Calculations on In₂Sr (space group P6₃/mmc, #194) (r2SCAN structure) with PBEsol + Boltzmann transport with a constant mean free path (remark: the same calculation in r2SCAN missed its lab check; the mean Hall coefficient's sign depends on the scattering that is assumed; may not be converged; so anisotropic that a polycrystal's value can lie far from the mean) yield a 295 K ordinary Hall coeff. (low field, B along a, − for electrons, + for holes) of -29.8 ×10⁻¹⁰ m³/C, an ordinary Hall resistivity per unit field ρH/B at 295 K for weak B along c (negative for electron-like conduction) of -33.9 ×10⁻¹⁰ m³/C and an orientationally averaged weak-field ordinary Hall coefficient at 295 K of -31.1 ×10⁻¹⁰ m³/C.
Calculations on Au₄Ca₅ (space group P2₁/c, #14) (r2SCAN structure, axes c < a < b) with LAK + Boltzmann transport with a constant mean free path (remark: the same calculation in r2SCAN missed its lab check) yield an orientationally averaged weak-field ordinary Hall coefficient at 295 K of -2.21 ×10⁻¹⁰ m³/C.
With LAK + Boltzmann transport with a constant relaxation time, we obtain for Nb2CS MAX phase (space group P63/mmc) (r2SCAN structure) (remark: the same calculation in r2SCAN missed its lab check on Hall coefficients for a constant mean free path; a component's sign depends on the scattering that is assumed; so anisotropic that a polycrystal's value can lie far from the mean) a 295 K ordinary Hall coeff. (low field, B along a, − for electrons, + for holes) of -0.059 ×10⁻¹⁰ m³/C, an ordinary Hall resistivity per unit field ρH/B at 295 K for weak B along c (negative for electron-like conduction) of 1.27 ×10⁻¹⁰ m³/C and an orientationally averaged weak-field ordinary Hall coefficient at 295 K of 0.385 ×10⁻¹⁰ m³/C.
With HSE06 + Boltzmann transport with a constant relaxation time, we obtain for Al₃Pt₂ (space group P-3m1, #164) (r2SCAN structure) (remark: the same calculation in r2SCAN missed its lab check on Hall coefficients for a constant mean free path) a 295 K ordinary Hall coeff. (low field, B along a, − for electrons, + for holes) of 4.42 ×10⁻¹⁰ m³/C, an ordinary Hall resistivity per unit field ρH/B at 295 K for weak B along c (negative for electron-like conduction) of 4.80 ×10⁻¹⁰ m³/C and an orientationally averaged weak-field ordinary Hall coefficient at 295 K of 4.54 ×10⁻¹⁰ m³/C.
With r2SCAN+SOC + Boltzmann transport with a constant mean free path, we obtain for La₂RhSi₃ (space group P6/mmm, #191) (r2SCAN structure) (remark: the same calculation in r2SCAN missed its lab check) a 295 K ordinary Hall coeff. (low field, B along a, − for electrons, + for holes) of -2.08 ×10⁻¹⁰ m³/C, an ordinary Hall resistivity per unit field ρH/B at 295 K for weak B along c (negative for electron-like conduction) of 23.2 ×10⁻¹⁰ m³/C and an orientationally averaged weak-field ordinary Hall coefficient at 295 K of 6.34 ×10⁻¹⁰ m³/C.
With LAK + Boltzmann transport with a constant relaxation time, we obtain for CuMg₂ (space group Fddd, #70) (r2SCAN structure, axes a < b < c) (remark: the same calculation in r2SCAN missed its lab check on Hall coefficients for a constant mean free path) a 295 K ordinary Hall coeff. (low field, B along a, − for electrons, + for holes) of -0.148 ×10⁻¹⁰ m³/C, a weak-field ordinary Hall coefficient at 295 K with the magnetic field along the b axis of 0.253 ×10⁻¹⁰ m³/C, an ordinary Hall resistivity per unit field ρH/B at 295 K for weak B along c (negative for electron-like conduction) of -2.15 ×10⁻¹⁰ m³/C and an orientationally averaged weak-field ordinary Hall coefficient at 295 K of -0.680 ×10⁻¹⁰ m³/C.
With HSE06 + Boltzmann transport with a constant relaxation time, we obtain for C₇Re₂Sc₅ (space group Cmmm, #65) (r2SCAN structure, axes c < a < b) (remark: the same calculation in r2SCAN missed its lab check on Hall coefficients for a constant mean free path; a component's sign depends on the scattering that is assumed; so anisotropic that a polycrystal's value can lie far from the mean) a 295 K ordinary Hall coeff. (low field, B along a, − for electrons, + for holes) of 7.95 ×10⁻¹⁰ m³/C, a weak-field ordinary Hall coefficient at 295 K with the magnetic field along the b axis of 1.39 ×10⁻¹⁰ m³/C, an ordinary Hall resistivity per unit field ρH/B at 295 K for weak B along c (negative for electron-like conduction) of 19.1 ×10⁻¹⁰ m³/C and an orientationally averaged weak-field ordinary Hall coefficient at 295 K of 9.49 ×10⁻¹⁰ m³/C.
Calculations on As₄CaRh₆ (space group P-6m2, #187) (r2SCAN structure) with LAK + Boltzmann transport with a constant mean free path (remark: the same calculation in r2SCAN missed its lab check) yield a 295 K ordinary Hall coeff. (low field, B along a, − for electrons, + for holes) of -1.02 ×10⁻¹⁰ m³/C, an ordinary Hall resistivity per unit field ρH/B at 295 K for weak B along c (negative for electron-like conduction) of 1.94 ×10⁻¹⁰ m³/C and an orientationally averaged weak-field ordinary Hall coefficient at 295 K of -0.035 ×10⁻¹⁰ m³/C.
Calculations on CaF2-type Al₂Pt (r2SCAN structure) with r2SCAN+SOC + Boltzmann transport with a constant relaxation time (remark: the same calculation in r2SCAN missed its lab check on Hall coefficients for a constant mean free path) yield a low-field ordinary Hall constant at 295 K (positive if hole-like) of 0.988 ×10⁻¹⁰ m³/C.
With HSE06 + Boltzmann transport with a constant relaxation time, we obtain for L10 AuCu (r2SCAN structure) (remark: the same calculation in r2SCAN missed its lab check on Hall coefficients for a constant mean free path; the lattice has imaginary phonons at 295 K in one or more functionals) a 295 K ordinary Hall coeff. (low field, B along a, − for electrons, + for holes) of -0.573 ×10⁻¹⁰ m³/C, an ordinary Hall resistivity per unit field ρH/B at 295 K for weak B along c (negative for electron-like conduction) of -0.236 ×10⁻¹⁰ m³/C and an orientationally averaged weak-field ordinary Hall coefficient at 295 K of -0.461 ×10⁻¹⁰ m³/C.
With PBEsol + Boltzmann transport with a constant mean free path, we obtain for RhAs (space group Pnma) (r2SCAN structure, axes b < a < c) (remark: the same calculation in r2SCAN missed its lab check; the mean Hall coefficient's sign depends on the scattering that is assumed) a 295 K ordinary Hall coeff. (low field, B along a, − for electrons, + for holes) of -2.31 ×10⁻¹⁰ m³/C, a weak-field ordinary Hall coefficient at 295 K with the magnetic field along the b axis of -1.28 ×10⁻¹⁰ m³/C, an ordinary Hall resistivity per unit field ρH/B at 295 K for weak B along c (negative for electron-like conduction) of -4.53 ×10⁻¹⁰ m³/C and an orientationally averaged weak-field ordinary Hall coefficient at 295 K of -2.71 ×10⁻¹⁰ m³/C.
With r2SCAN + Boltzmann transport with a constant relaxation time, we obtain for AgCd (space group Pm-3m) (r2SCAN structure) (remark: this method missed its lab check on Hall coefficients for a constant mean free path; the lattice has imaginary phonons at 295 K in one or more functionals; the mean Hall coefficient's sign depends on the scattering that is assumed) a low-field ordinary Hall constant at 295 K (positive if hole-like) of -0.081 ×10⁻¹⁰ m³/C.
With PBEsol + Boltzmann transport with a constant relaxation time, we obtain for PtSSb (space group P2₁3, #198) (r2SCAN structure) (remark: the same calculation in r2SCAN missed its lab check on Hall coefficients for a constant mean free path; the mean Hall coefficient's sign depends on the scattering that is assumed) a low-field ordinary Hall constant at 295 K (positive if hole-like) of -8.00 ×10⁻¹⁰ m³/C.
With r2SCAN+SOC + Boltzmann transport with a constant relaxation time, we obtain for TeTl (space group I4/mcm, #140) (r2SCAN structure) (remark: the same calculation in r2SCAN missed its lab check on Hall coefficients for a constant mean free path; without dispersion, so weakly bound layers or chains may lie too far apart; a component's sign depends on the scattering that is assumed; so anisotropic that a polycrystal's value can lie far from the mean) a 295 K ordinary Hall coeff. (low field, B along a, − for electrons, + for holes) of -12.5 ×10⁻¹⁰ m³/C, an ordinary Hall resistivity per unit field ρH/B at 295 K for weak B along c (negative for electron-like conduction) of 47.2 ×10⁻¹⁰ m³/C and an orientationally averaged weak-field ordinary Hall coefficient at 295 K of 7.36 ×10⁻¹⁰ m³/C.
Calculations on PPt₅Zn (space group P4/mmm, #123) (r2SCAN structure) with r2SCAN+SOC + Boltzmann transport with a constant mean free path (remark: the same calculation in r2SCAN missed its lab check) yield a 295 K ordinary Hall coeff. (low field, B along a, − for electrons, + for holes) of 5.97 ×10⁻¹⁰ m³/C, an ordinary Hall resistivity per unit field ρH/B at 295 K for weak B along c (negative for electron-like conduction) of 2.14 ×10⁻¹⁰ m³/C and an orientationally averaged weak-field ordinary Hall coefficient at 295 K of 4.70 ×10⁻¹⁰ m³/C.
With PBEsol + Boltzmann transport with a constant mean free path, we obtain for sylvanite AgAuTe₄ (r2SCAN structure, axes b < a < c) (remark: the same calculation in r2SCAN missed its lab check; without dispersion, so weakly bound layers or chains may lie too far apart; its Fermi surface is small, so slight doping could change this greatly; it has a gap, or nearly one, in some functional, so may be no metal; so anisotropic that a polycrystal's value can lie far from the mean) an orientationally averaged weak-field ordinary Hall coefficient at 295 K of 12.9 ×10⁻¹⁰ m³/C.
With r2SCAN + Boltzmann transport with a constant mean free path, we obtain for NbReSi (space group Ima2, #46) (r2SCAN structure, axes c < a < b) (remark: this method missed its lab check; the mean Hall coefficient's sign depends on the scattering that is assumed; the bands' parts of the mean Hall coefficient nearly cancel, so unequal scattering could change even its sign) a 295 K ordinary Hall coeff. (low field, B along a, − for electrons, + for holes) of 14.9 ×10⁻¹⁰ m³/C, a weak-field ordinary Hall coefficient at 295 K with the magnetic field along the b axis of -8.14 ×10⁻¹⁰ m³/C, an ordinary Hall resistivity per unit field ρH/B at 295 K for weak B along c (negative for electron-like conduction) of 5.97 ×10⁻¹⁰ m³/C and an orientationally averaged weak-field ordinary Hall coefficient at 295 K of 4.24 ×10⁻¹⁰ m³/C.
Calculations on Pd3Bi2Se2 (space group C2/m) (r2SCAN structure, axes c < b < a) with r2SCAN+SOC + Boltzmann transport with a constant mean free path (remark: the same calculation in r2SCAN missed its lab check; the mean Hall coefficient's sign depends on the scattering that is assumed) yield an orientationally averaged weak-field ordinary Hall coefficient at 295 K of -2.77 ×10⁻¹⁰ m³/C.
Calculations on CdNa₂Sn (space group P6₃/mmc, #194) (r2SCAN structure) with r2SCAN+SOC + Boltzmann transport with a constant relaxation time (remark: the same calculation in r2SCAN missed its lab check on Hall coefficients for a constant mean free path; its Fermi surface is small, so slight doping could change this greatly; so anisotropic that a polycrystal's value can lie far from the mean) yield a 295 K ordinary Hall coeff. (low field, B along a, − for electrons, + for holes) of -303 ×10⁻¹⁰ m³/C, an ordinary Hall resistivity per unit field ρH/B at 295 K for weak B along c (negative for electron-like conduction) of 156 ×10⁻¹⁰ m³/C and an orientationally averaged weak-field ordinary Hall coefficient at 295 K of -150 ×10⁻¹⁰ m³/C.
With HSE06 + Boltzmann transport with a constant mean free path, we obtain for LaIrIn2 (space group Cmcm) (r2SCAN structure, axes a < c < b) (remark: the same calculation in r2SCAN missed its lab check; the mean Hall coefficient's sign depends on the scattering that is assumed) a 295 K ordinary Hall coeff. (low field, B along a, − for electrons, + for holes) of -5.52 ×10⁻¹⁰ m³/C, a weak-field ordinary Hall coefficient at 295 K with the magnetic field along the b axis of 1.35 ×10⁻¹⁰ m³/C, an ordinary Hall resistivity per unit field ρH/B at 295 K for weak B along c (negative for electron-like conduction) of -1.99 ×10⁻¹⁰ m³/C and an orientationally averaged weak-field ordinary Hall coefficient at 295 K of -2.05 ×10⁻¹⁰ m³/C.
With PBEsol + Boltzmann transport with a constant relaxation time, we obtain for LiPd2Tl (space group I4/mmm) (r2SCAN structure) (remark: the same calculation in r2SCAN missed its lab check on Hall coefficients for a constant mean free path; the mean Hall coefficient's sign depends on the scattering that is assumed; so anisotropic that a polycrystal's value can lie far from the mean) a 295 K ordinary Hall coeff. (low field, B along a, − for electrons, + for holes) of -0.840 ×10⁻¹⁰ m³/C, an ordinary Hall resistivity per unit field ρH/B at 295 K for weak B along c (negative for electron-like conduction) of 0.940 ×10⁻¹⁰ m³/C and an orientationally averaged weak-field ordinary Hall coefficient at 295 K of -0.246 ×10⁻¹⁰ m³/C.
With HSE06 + Boltzmann transport with a constant relaxation time, we obtain for GaRhY (space group Pnma, #62) (r2SCAN structure, axes b < a < c) (remark: the same calculation in r2SCAN missed its lab check on Hall coefficients for a constant mean free path; so anisotropic that a polycrystal's value can lie far from the mean) a 295 K ordinary Hall coeff. (low field, B along a, − for electrons, + for holes) of 4.76 ×10⁻¹⁰ m³/C, a weak-field ordinary Hall coefficient at 295 K with the magnetic field along the b axis of -9.83 ×10⁻¹⁰ m³/C, an ordinary Hall resistivity per unit field ρH/B at 295 K for weak B along c (negative for electron-like conduction) of 3.33 ×10⁻¹⁰ m³/C and an orientationally averaged weak-field ordinary Hall coefficient at 295 K of -0.577 ×10⁻¹⁰ m³/C.
With r2SCAN + Boltzmann transport with a constant relaxation time, we obtain for 6R-CaSi₂ (space group R-3m, #166) (r2SCAN structure) (remark: this method missed its lab check on Hall coefficients for a constant mean free path; so anisotropic that a polycrystal's value can lie far from the mean) a 295 K ordinary Hall coeff. (low field, B along a, − for electrons, + for holes) of 11.3 ×10⁻¹⁰ m³/C, an ordinary Hall resistivity per unit field ρH/B at 295 K for weak B along c (negative for electron-like conduction) of -10.3 ×10⁻¹⁰ m³/C and an orientationally averaged weak-field ordinary Hall coefficient at 295 K of 4.11 ×10⁻¹⁰ m³/C.
With r2SCAN+SOC + Boltzmann transport with a constant relaxation time, we obtain for Cs2Cu5Se4 (space group Cmcm) (r2SCAN structure, axes a < c < b) (remark: the same calculation in r2SCAN missed its lab check on Hall coefficients for a constant mean free path; a component's sign depends on the scattering that is assumed; so anisotropic that a polycrystal's value can lie far from the mean; numerically unsure, as it hardly conducts in one direction) a 295 K ordinary Hall coeff. (low field, B along a, − for electrons, + for holes) of 77.7 ×10⁻¹⁰ m³/C, a weak-field ordinary Hall coefficient at 295 K with the magnetic field along the b axis of 6.17 ×10⁻¹⁰ m³/C, an ordinary Hall resistivity per unit field ρH/B at 295 K for weak B along c (negative for electron-like conduction) of -7.82 ×10⁻¹⁰ m³/C and an orientationally averaged weak-field ordinary Hall coefficient at 295 K of 25.3 ×10⁻¹⁰ m³/C.
Calculations on LuNi2Ge2 (space group I4/mmm) (r2SCAN structure) with HSE06 + Boltzmann transport with a constant relaxation time (remark: the same calculation in r2SCAN missed its lab check on Hall coefficients for a constant mean free path; the mean Hall coefficient's sign depends on the scattering that is assumed) yield a 295 K ordinary Hall coeff. (low field, B along a, − for electrons, + for holes) of 1.58 ×10⁻¹⁰ m³/C, an ordinary Hall resistivity per unit field ρH/B at 295 K for weak B along c (negative for electron-like conduction) of -0.905 ×10⁻¹⁰ m³/C and an orientationally averaged weak-field ordinary Hall coefficient at 295 K of 0.754 ×10⁻¹⁰ m³/C.
With HSE06 + Boltzmann transport with a constant mean free path, we obtain for La₂PbPd₂ (space group P4/mbm, #127) (r2SCAN structure) (remark: the same calculation in r2SCAN missed its lab check; the mean Hall coefficient's sign depends on the scattering that is assumed) a 295 K ordinary Hall coeff. (low field, B along a, − for electrons, + for holes) of 0.601 ×10⁻¹⁰ m³/C, an ordinary Hall resistivity per unit field ρH/B at 295 K for weak B along c (negative for electron-like conduction) of -1.41 ×10⁻¹⁰ m³/C and an orientationally averaged weak-field ordinary Hall coefficient at 295 K of -0.068 ×10⁻¹⁰ m³/C.
Calculations on BTa₂ (space group I4/mcm, #140) (r2SCAN structure) with r2SCAN + Boltzmann transport with a constant mean free path (remark: this method missed its lab check; the lattice has imaginary phonons at 295 K in one or more functionals; so anisotropic that a polycrystal's value can lie far from the mean) yield a 295 K ordinary Hall coeff. (low field, B along a, − for electrons, + for holes) of -1.44 ×10⁻¹⁰ m³/C, an ordinary Hall resistivity per unit field ρH/B at 295 K for weak B along c (negative for electron-like conduction) of 0.401 ×10⁻¹⁰ m³/C and an orientationally averaged weak-field ordinary Hall coefficient at 295 K of -0.823 ×10⁻¹⁰ m³/C.
Calculations on L12 ZrIr3 (space group Pm-3m) with RPBE + Boltzmann transport with electron-phonon scattering (remark: the same calculation in r2SCAN missed its lab check on Hall coefficients for a constant mean free path) yield a low-field ordinary Hall constant at 295 K (positive if hole-like) of 3.83 ×10⁻¹⁰ m³/C and a phonon-limited μH(295 K) of 35 cm²/Vs.
With r2SCAN + Boltzmann transport with a constant mean free path, we obtain for Ga₅Lu₃Ni (space group P-62m, #189) (r2SCAN structure) (remark: this method missed its lab check; the mean Hall coefficient's sign depends on the scattering that is assumed; the bands' parts of the mean Hall coefficient nearly cancel, so unequal scattering could change even its sign) a 295 K ordinary Hall coeff. (low field, B along a, − for electrons, + for holes) of 0.536 ×10⁻¹⁰ m³/C, an ordinary Hall resistivity per unit field ρH/B at 295 K for weak B along c (negative for electron-like conduction) of -5.79 ×10⁻¹⁰ m³/C and an orientationally averaged weak-field ordinary Hall coefficient at 295 K of -1.57 ×10⁻¹⁰ m³/C.
With PBEsol + Boltzmann transport with a constant relaxation time, we obtain for Ni3Sn-type Ni₃Zr (r2SCAN structure) (remark: the same calculation in r2SCAN missed its lab check on Hall coefficients for a constant mean free path; a component's sign depends on the scattering that is assumed; so anisotropic that a polycrystal's value can lie far from the mean) a 295 K ordinary Hall coeff. (low field, B along a, − for electrons, + for holes) of 14.9 ×10⁻¹⁰ m³/C, an ordinary Hall resistivity per unit field ρH/B at 295 K for weak B along c (negative for electron-like conduction) of 44.6 ×10⁻¹⁰ m³/C and an orientationally averaged weak-field ordinary Hall coefficient at 295 K of 24.8 ×10⁻¹⁰ m³/C.
Calculations on LaTe₃ (space group Cmcm, #63) (r2SCAN structure, axes a < c < b) with r2SCAN + Boltzmann transport with a constant relaxation time (remark: this method missed its lab check on Hall coefficients for a constant mean free path; without dispersion, so weakly bound layers or chains may lie too far apart; may not be converged; so anisotropic that a polycrystal's value can lie far from the mean; numerically unsure, as it hardly conducts in one direction) yield a 295 K ordinary Hall coeff. (low field, B along a, − for electrons, + for holes) of -9.05 ×10⁻¹⁰ m³/C, a weak-field ordinary Hall coefficient at 295 K with the magnetic field along the b axis of 0.589 ×10⁻¹⁰ m³/C, an ordinary Hall resistivity per unit field ρH/B at 295 K for weak B along c (negative for electron-like conduction) of -8.58 ×10⁻¹⁰ m³/C and an orientationally averaged weak-field ordinary Hall coefficient at 295 K of -5.68 ×10⁻¹⁰ m³/C.
Calculations on cubic CTi₂ (r2SCAN structure) with PBEsol + Boltzmann transport with a constant relaxation time (remark: the same calculation in r2SCAN missed its lab check on Hall coefficients for a constant mean free path) yield a low-field ordinary Hall constant at 295 K (positive if hole-like) of 2.87 ×10⁻¹⁰ m³/C.